{"compound": "BaSeSO6", "space_group": "#146", "system": "+0.8% biaxial strain in the (0001) plane", "method": "HSE06+D3", "calculated VBM–CBM gap [eV]": 5.51}
{"compound": "Mg2SeTe", "space_group": "#156", "method": "HSE06", "calculated VBM–CBM gap [eV]": 2.63}